Calculated properties

Calculations on ordered NbS0.5Se0.5Te [#156] (+1% biaxial strain in (0001), no Poisson relaxation) with r2SCAN yield a density of states within about 0.4 eV of the Fermi level of 0.728 states/eV per atom. With N12, we obtain for Nb6GaGe [#200] a formation energy of -0.33 eV per atom. Calculations on Y3InAlN5 [#160] with HSE06 yield a calculated smallest direct gap of 2.488 eV. With HSE06, we obtain for Y3Sc2GaN6 [#25] a calculated band gap of 1.37 eV. With LDA, we obtain for Ta6GaSi [#187] a formation energy of -0.07 eV per atom. Calculations on A15 Nb3Sn with HSE12s yield a calculated band gap of 0.00 eV. In the lab, Nb3Sn (Pm-3n) shows a band gap of 0 eV (A15, a metal, no gap). With DD-r2SCANH, we obtain for TlSnSbBr6 [#149] (-3.6% (0001) biaxial strain) a calculated band gap of 3.22 eV. Calculations on Mn3Pd [#115] with MACE-MPA-0 (machine-learned potential) (remark: doubtful) yield a volume of 13.7 Å³ per atom. Calculations on NbO2 [#141] with PBEsol yield a bulk modulus of 200 GPa. Measurements on NbO2 (tetragonal, I41/a) find a bulk modulus of 234.55 GPa (298 K, isothermal, Hill average from single-crystal constants, ultrasonic pulse). Calculations on InGaS3 [#36] (+1.2% (010) biaxial strain) with rev-vdW-DF2 yield a hole mass (harmonic mean over directions) of 0.764 m_e, an energy relative to the unstrained cell of 2.295 meV/atom and a mean in-plane stress, positive in tension of 1.432 GPa. Calculations on ordered Mg0.25Hg0.75Se [#12] with optPBE-vdW yield a volume of 25.6 Å³ per atom. With rVV10, we obtain for HfPt2S3Se3 [P3m1] (remark: doubtful: the gap is so narrow that the bands may be inverted) a mean electron effective mass of 0.41 electron masses. Calculations on ordered In0.1Ga0.1Al0.8As0.4Sb0.6 [#6] with OFR2 (remark: doubtful: it includes the strain energy of another functional's geometry) yield a formation energy of -0.29 eV per atom. With Stillinger-Weber (force field), we obtain for Cd7ZnSeTe7 [R3m] (+2% biaxial strain in the (0001) plane) a volume of 33.2 Å³ per atom. Calculations on InMn4NiSe8 [#216] with HSE06 (remark: doubtful) yield a calculated band gap of 0.00 eV. With r2SCAN, we obtain for Ga5N2P2Sb [#160] (remark: doubtful) a density of states within about 0.2 eV of the Fermi level of 0.161 states/eV per atom.